DFT results

Formula & Case & Theory & Remark & Result \\
\hline
non-crystalline InGaZnO$_{4}$ & O atom (bonded to 1 In and 2 Ga; 2.56 Å from the defect) at an O vacancy holding one H (charge +1; as H on metal; the missing O was bonded to 3 In and 1 Ga; nearest metals In at 2.2 Å, Ga at 2.3 Å, In at 2.3 Å, In at 2.7 Å and Ga at 3.6 Å) & r2SCAN meta-GGA & not checked against measurements; a learned potential made the glass; without the cell's charged background, about 0.2 eV higher per unit of positive charge; with the core hole its sign may differ & O 1s XPS binding energy shift (initial-state approximation) referenced to the mean of all O sites in the defect-free film -0.19 eV; O 1s BE shift (initial state only, same atom, defective minus pristine) -0.22 eV \\
(101) surface of α-cristobalite SiO$_{2}$ with 4.9 Q³ silanols/nm² & band of the bend of OH bonded to Hf and Zr (the higher in wavenumber of 2 such; one mode per cell) at the reacting site after the step Hf-O-H* + ZrCl4 → Hf-O-ZrCl3* + HCl (earlier: HfCl4 binds at O-H and loses Cl as HCl, then H2O replaces the grafted group's Cl with OH, releasing HCl (three times)), 1.6 nm² cell & rev-vdW-DF2 & such values missed their lab check in r2SCAN+rVV10; the product may have lower forms & harmonic frequency 759 cm-1 \\